Formula & System & Functional & Remark & Reaction energy (from the separated reactants to the adsorbed products) [eV] \\
\hline
clean amorphous Al2O3 & reaction O-[C4H12NSi]* + MoO2Cl2 → O-MoOCl2(O[C4H12NSi])* at a full inhibitor layer of (dimethylamino)trimethylsilane (bound by SiMe3(NMe2) → SiC4H12N* + CH3*; 0.9 per nm²), in-plane cell area 1.11 nm² & rev-vdW-DF2//r2SCAN+rVV10 & not checked against measurements; one patch of a glass that a learned potential made & -0.66 \\